With r2SCAN ΔSCF on r2SCAN+rVV10 geometries, we obtain for an F atom (bonded to Hf; one of 3 alike) of intact adsorbed HfF4 on a-Al₂O₃ functionalized with OH at 7.2 groups/nm² (coverage 0.90 × 10¹⁴ cm⁻²) (remark: not checked against measurements; one small patch, and a learned potential made the glass; the surface is metastable, as it has a lower form; a bond of the surface opens) a F 1s binding energy shift relative to F bonded to Hf in gas-phase HfF₄ of -3.43 eV, a F 1s binding-energy shift excluding final-state relaxation, relative to F bound to Hf in gaseous HfF₄ of -2.41 eV and an electronic relaxation part of the fluorine 1s XPS shift, referenced to F attached to Hf in HfF₄ vapour of -1.02 eV.